Compound, Space group, System, Functional, Remark, Formation enthalpy [eV]
ordered Sn0.5Ge2Si0.5N4, F-43m, "neutral Ge-on-N antisite defect (next to 3 Ge and 1 Si), 28-atom supercell, elemental reference states", WC, doubtful: it includes the strain energy of another functional's geometry, 6.2
Ni6Fe5Si, C2/m, "neutral missing Ni atom (next to 6 Fe, 4 Ni and 2 Si), 24-atom supercell, elemental reference states", BEEF-vdW, doubtful: it includes the strain energy of another functional's geometry, 1.5
ordered HgS0.5Se0.25Te0.25, I-42m, "neutral missing S atom, 32-atom supercell, elemental reference states", vdW-DF2, doubtful: it includes the strain energy of another functional's geometry, 1.8
InRh2Mg, P4/mmm, "neutral In-on-Mg antisite defect, 32-atom supercell, elemental reference states", PBEsol, -, -0.1
hexagonal FeBaO3, -, "neutral missing O atom (site 1 of 2), 30-atom supercell, elemental reference states", PBEsol, -, 2.2
ordered In0.25Ga0.25Al0.5Sb, P-42m, "neutral Sb self-interstitial, 32-atom supercell, elemental reference states", PBEsol, "doubtful: the cell, or its vacuum, may be too small for this result", 0.9
ZnCdGeO4, I2_12_12_1, "neutral Ge self-interstitial, 28-atom supercell, elemental reference states", r²SCAN, -, 3.2
PtIrW2, P4/mmm, "neutral B interstitial, 36-atom supercell, elemental reference states", HSE06, doubtful: it includes the strain energy of another functional's geometry, 0.6
GaB2P3, Cm, "neutral missing B atom (site 4 of 4), 24-atom supercell, elemental reference states", HSE06, doubtful: it includes the strain energy of another functional's geometry, 2.6
Pt2TaS2Se4, P3m1, "neutral S-on-Se antisite defect (site 2 of 4), 36-atom supercell, elemental reference states", vdW-DF-cx, doubtful: it includes the strain energy of another functional's geometry, -0.7
Al4CuNi3, Im-3m, "neutral O interstitial, 32-atom supercell, elemental reference states", HSE06, doubtful: it includes the strain energy of another functional's geometry, -0.5
Al4Ni2CoIr, I4mm, "neutral missing Ni atom (14-fold site), 32-atom supercell, elemental reference states", MACE-MPA-0 (machine-learned potential), -, 1.0
BaSr15, P4/mmm, "neutral Ba interstitial, 32-atom cell, Sr-rich", r²SCAN, -, 1.6
AlGa2PSb2, I-4m2, "neutral Sb-on-Ga antisite defect, 30-atom supercell, elemental reference states", r2SCAN+D3(BJ)-ATM, doubtful: it includes the strain energy of another functional's geometry, 1.6
Ga6InP7, R3m, "neutral missing Ga atom (site 6 of 6), 42-atom supercell, elemental reference states", PBEsol+D3(BJ), doubtful: it includes the strain energy of another functional's geometry, 4.6
V3WTa2C6, C2/m, "neutral missing Ta atom, 24-atom supercell, elemental reference states", PBEsol, -, 4.5
In3AgY3Ge2, P31m, "neutral missing In atom, 27-atom supercell, elemental reference states", PET-OMat-S (machine-learned potential), -, 0.7
ZrTi3C2Se2, P3m1, "neutral Ti vacancy (site 2 of 3), 32-atom cell, from the pure elements", PBEsol, -, 4.6
Ti5GeSi2, Ama2, "neutral Si self-interstitial, 32-atom supercell, elemental reference states", r2SCAN+rVV10, -, -0.3
Al2Co8NbTi, P3m1, "neutral Al-on-Co antisite defect (site 4 of 4), 36-atom supercell, elemental reference states", PBEsol, -, -0.4
Zr2NbPt9, P4/mmm, "neutral Pt vacancy (site 3 of 4), 24-atom cell, from the pure elements", r2SCAN+rVV10, -, 2.3
ZrMg14Ca, P4/mmm, "neutral Ca-on-Mg antisite defect (site 4 of 5), 32-atom supercell, elemental reference states", HSE06, doubtful: it includes the strain energy of another functional's geometry, 0.4
Pt7Cu5, Pmm2, "neutral H interstitial, 36-atom cell, Cu-rich", LDA, doubtful: it includes the strain energy of another functional's geometry, -0.2
ordered Ga0.25Al0.75As0.625Sb0.375, Cm, "neutral missing As atom (site 3 of 5), 32-atom supercell, elemental reference states", r2SCAN+D4, -, 4.1
NaBaGaF6, P312, "neutral Cu interstitial, 27-atom cell, from the pure elements", r²SCAN, -, 2.9
CuAu4, I4/mmm, "neutral missing Au atom (next to 8 Au and 4 Cu), 25-atom host supercell, Au-rich regime", PET-OMAD-S (machine-learned potential), -, 0.9
GaPt3Sr2Si4, P-4m2, "neutral Ga-on-Si antisite defect (site 2 of 3), 30-atom supercell, elemental reference states", PBEsol, -, 0.3
ZnRuTi, I4mm, "neutral missing Zn atom, 27-atom supercell, elemental reference states", MACE-MPA-0 (machine-learned potential), -, 2.0
CdHgZn2S4, I-4, "neutral Hg vacancy, 32-atom cell, from the pure elements", PET-OMat-S+D3(BJ) (machine-learned potential), -, 2.8
InPd14Sb, P4/mmm, "neutral missing Pd atom (site 2 of 5), 32-atom supercell, elemental reference states", PBEsol, -, 1.5
SnHgCu2Se3Te, Cm, "neutral Sn-on-Hg antisite defect, 32-atom supercell, elemental reference states", OFR2, doubtful: it includes the strain energy of another functional's geometry, 0.5
CoRhSrO6, P312, "neutral O self-interstitial, 27-atom supercell, elemental reference states", r²SCAN, -, 0.8